First-principles data

the reaction Ir(EtCp)(cod)* → Ir(cyclo[CCH2CH2CHCHCH2CH2CH])(EtCp)* + H* on Ir(211) precovered with 1.1 (EtCp) per nm² (1.82 nm² cell, cod: 1,5-cyclooctadiene) was studied in RPBE//rev-vdW-DF2 (remark: the layer rearranges into a higher form than its reference, and a lower one may exist; an adsorbate's ring lies on the surface, and has nearly left its metal; the barrier may be far too high, as the path may not begin at the reactant's lowest pose; the search may have missed a lower arrangement of the layer; the reactant is unbound in this method, so this means little), where its activation barrier from the adsorbed reactant equals 1.10 eV.
the reaction Ru(hfac)2(CO)2* → Ru(hfac)(CO)2* + hfac* on Ru(0001) (hfac: hexafluoroacetylacetonate) was studied in optB88-vdW//rev-vdW-DF2 (remark: the same calculation in rev-vdW-DF2 missed its lab check; the saddle is mainly another motion than the bond's breaking), where its activation barrier from the adsorbed reactant equals 1.17 eV and its energy of the transition state relative to the gas-phase reactant equals -2.31 eV.
the reaction Rh(EtCp)(CO)2* → Rh(CO)2* + (EtCp)* on Rh(111) precovered with 10.2 H per nm² (1.57 nm² cell) was studied in optB88-vdW//rev-vdW-DF2 (remark: the same calculation in rev-vdW-DF2 missed its lab check on clean surfaces' barriers; DFT didn't follow the whole path), where its activation barrier from the adsorbed reactant equals 0.75 eV, its energy of the transition state relative to the gas-phase reactant equals -2.39 eV and its energy of the transition state less that on the clean surface, both relative to the gas equals 0.65 eV.